Simulation summary

Q: What does r2SCAN meta-GGA give for InPtAg2 (P4/mmm, No. 123)?
A: The volume-normalized absorption cross section of a small nanosphere in water (400–700 nm) is 25 μm²/μm³ and the volume-normalized absorption cross section of a small nanosphere in water (700–1350 nm) is 3.6 μm²/μm³.

Q: What does r2SCAN meta-GGA give for Pt2Si3 (Pnma, No. 62)?
A: The volume-normalized absorption cross section of a small nanosphere in water (400–700 nm) is 13 μm²/μm³ and the volume-normalized absorption cross section of a small nanosphere in water (700–1350 nm) is 5.1 μm²/μm³.

Task: estimate the r2SCAN meta-GGA result for Zn2Rh5SiB2 (P4/mbm, No. 127).
Answer: volume-normalized absorption cross section of a small nanosphere in water (400–700 nm) 15 μm²/μm³ and volume-normalized absorption cross section of a small nanosphere in water (700–1350 nm) 5.4 μm²/μm³

Task: estimate the r2SCAN meta-GGA result for YRh3As (I4mm).
Answer: volume-normalized absorption cross section of a small nanosphere in water (400–700 nm) 14 μm²/μm³ and volume-normalized absorption cross section of a small nanosphere in water (700–1350 nm) 4.1 μm²/μm³

Task: estimate the r2SCAN meta-GGA result for TlLiTeS3 (Cmcm, No. 63).
Answer: volume-normalized absorption cross section of a small nanosphere in water (400–700 nm) 9.7 μm²/μm³ and volume-normalized absorption cross section of a small nanosphere in water (700–1350 nm) 4.4 μm²/μm³

Task: estimate the r2SCAN meta-GGA result for Ba2Pd4AgIn3 (P-4m2).
Answer: volume-normalized absorption cross section of a small nanosphere in water (400–700 nm) 30 μm²/μm³ and volume-normalized absorption cross section of a small nanosphere in water (700–1350 nm) 5.8 μm²/μm³

Task: estimate the r2SCAN meta-GGA result for Al3InCu2 (P-4m2, No. 115).
Answer: volume-normalized absorption cross section of a small nanosphere in water (400–700 nm) 9.8 μm²/μm³ and volume-normalized absorption cross section of a small nanosphere in water (700–1350 nm) 6.5 μm²/μm³

Q: What does r2SCAN meta-GGA give for Ga9Pd2Ca3 (Immm, No. 71)?
A: The volume-normalized absorption cross section of a small nanosphere in water (400–700 nm) is 13 μm²/μm³ and the volume-normalized absorption cross section of a small nanosphere in water (700–1350 nm) is 3.9 μm²/μm³.

Q: What does r2SCAN meta-GGA give for LaYInAl (P4mm)?
A: The volume-normalized absorption cross section of a small nanosphere in water (400–700 nm) is 15 μm²/μm³ and the volume-normalized absorption cross section of a small nanosphere in water (700–1350 nm) is 3.6 μm²/μm³.

Q: What does r2SCAN meta-GGA give for Sn4Ga5In (P4/mmm, No. 123)?
A: The volume-normalized absorption cross section of a small nanosphere in water (400–700 nm) is 3.3 μm²/μm³ and the volume-normalized absorption cross section of a small nanosphere in water (700–1350 nm) is 0.79 μm²/μm³.

Task: estimate the r2SCAN meta-GGA result for Au5Pd6Mg (Immm, No. 71).
Answer: volume-normalized absorption cross section of a small nanosphere in water (400–700 nm) 19 μm²/μm³ and volume-normalized absorption cross section of a small nanosphere in water (700–1350 nm) 5.4 μm²/μm³

Q: What does r2SCAN+rVV10 give for BiSb2 (P-3m1, No. 164)?
A: The volume-normalized absorption cross section of a small nanosphere in water (400–700 nm) is 7.1 μm²/μm³ and the volume-normalized absorption cross section of a small nanosphere in water (700–1350 nm) is 2.2 μm²/μm³.